DFT results

DFT-r2SCAN run on SmNbN2 (Pnma), (112) surface plane finished: surface energy = 1.6 J/m²
r2SCAN+rVV10 run on Cd2Sn2SbP3 (C2), (20-1) surface (remark: may be polar) finished: surface energy = 0.8 J/m²
DFT-r2SCAN run on Nb4Ge2C (Fd-3m), (110) surface plane finished: surface energy = 2.0 J/m²
DFT-r2SCAN run on ZnSnBi2 (I-42d), (100) surface plane finished: surface energy = 0.5 J/m²
DFT-r2SCAN run on G-La2Si2O7 (P21/c), (10-2) surface finished: surface energy = 0.8 J/m²
DFT-r2SCAN run on Zr8In4CN3 (P-3m1), (10-10) surface plane finished: surface energy = 1.5 J/m²
r2SCAN+U+rVV10 run on Pb5Ti5O14 (P1), (010) surface plane finished: surface energy = 1.0 J/m²
DFT-r2SCAN run on Ta18MoGe11 (C2), (11-1) surface plane finished: surface energy = 1.9 J/m²
DFT-r2SCAN run on CaTe2O5 (P21/c), (100) surface finished: surface energy = 0.3 J/m²
DFT-r2SCAN run on Ti2MoGe6 (C222), (201) surface plane finished: surface energy = 1.4 J/m²
r2SCAN+rVV10 run on Ga2GeI8 (C2/m), (11-1) surface plane finished: surface energy = 0.2 J/m²
DFT-r2SCAN run on NiGaGe (F-43m), (111) surface plane, spin-unpolarized finished: surface energy = 1.1 J/m²